DFT results

Calculations on InScLa₂N (space group P4/mmm) with HISS (remark: doubtful: the cell and its end members may not have kept one structure) yield an E_mix (ref. Sc₃InN and La₃InN, both Pm3̄m) of 81.07 meV atom⁻¹.